Simulation summary

We ran revPBE on Hf2N2S (space group P63/mmc) (remark: doubtful: it includes the strain energy of another functional's geometry) and found that its ΔHf is -1.77 eV/atom.
When La2ScAlO6 (space group R-3) is calculated with DFT (PBE), the ΔHf is -3.41 eV/atom.
When Ni3Sb4 (space group C2/m) is calculated with WC, the ΔHf is -0.07 eV/atom.
We ran PET-OMat-S (machine-learned potential) on Hf4Ti3IrSi8 (space group Pm) and found that its ΔHf is -0.69 eV/atom.
We ran PET-OMat-S (machine-learned potential) on a sheet of HfSnTeSSe2 and found that its ΔHf is -0.75 eV/atom.
When ordered MoS0.5Se1.5 (space group C2/m) is calculated with rVV10 (remark: doubtful: it includes the strain energy of another functional's geometry), the ΔHf is -0.66 eV/atom.
When NaTiWO4 (space group P3m1) is calculated with PBE+D3(BJ), the ΔHf is -2.10 eV/atom.
When SrTiTe3 (space group P63/mmc) is calculated with DFT (PBE), the ΔHf is -0.93 eV/atom.
We ran DFT (PBE) on YNbO4 (space group P2/c) and found that its ΔHf is -3.15 eV/atom.
We ran r2SCAN meta-GGA on ordered Sn0.2Si0.3Ge0.5 (space group C2) and found that its ΔHf is 0.04 eV/atom.
When GeZrO4 (space group P4/nbm) is calculated with DFT (PBE), the ΔHf is -2.49 eV/atom.
When TaIrSi (space group Pnma) is calculated with PET-MAD-S 1.6 (machine-learned potential), the ΔHf is -0.88 eV/atom.